monoclinic Cu2ZnB2O6 (space group P21/c, no. 14); DFT-HSE06 (remark: without scattering by spins); direction-averaged LTC in the isotopically pure limit at 300 K (phonon BTE at the HSE06 level): 2.44 W m-1 K-1; phonon thermal conductivity in the direction of highest conductivity at 300 K from HSE06 Boltzmann transport calculations: 3.76 W m-1 K-1
rhombohedral AlSiS (space group R-3m, no. 166); HSE06+D3; direction-averaged LTC in the isotopically pure limit at 300 K (phonon BTE at the HSE06 level): 29.14 W m-1 K-1
InGeSe (space group R-3m); HSE06+D3; direction-averaged LTC in the isotopically pure limit at 300 K (phonon BTE at the HSE06 level): 12.61 W m-1 K-1